{"formula": "Nb2GeB2", "sg": "P63/mmc, no. 194", "xc": "linear response in r2SCAN", "λ": 0.38}